First-principles data

gas-phase reaction BH2OCH(CH2N(CH3)2)(CH3) → BH2OCHCH2N(CH3)2 + CH3
functional: rev-vdW-DF2//PBE0-D3(BJ)
remark: not checked against measurements
reaction enthalpy Δ_rH at T = 298 K: 332.8 kJ mol⁻¹

one Sb atom replacing one Si atom 4.4 Å under the Si-terminated (111) face of TiSi2 in the C54 structure, axis convention a < b < c
functional: rev-vdW-DF2
remark: this method missed its lab check on pure metals; the clean surface is partly reconstructed
substitution energy of Sb for Si (Sb referenced to gas-phase SbH3 minus 3/2 H2, Si to solid Si): -0.29 eV